GGA-PBE gives tetragonal PZT 50/50 [P4mm, #99] a calculated smallest direct gap of 2.779 eV.